According to r2SCAN+rVV10, delta-CaTeO3 has a D_calc of 4.26 g cm⁻³, a signed distance to the hull of all other phases (positive above) of 48 meV per atom and an atomization energy per atom of 4.79 eV atom⁻¹.